Calculated properties

Cs3Cd2Br2Cl5 in I4/mmm, no. 139; r2SCAN+rVV10; shortest Cd–Cl bond length 2.63 Å; shortest Cd–Br bond length 2.71 Å; shortest Cs–Cl bond length 3.55 Å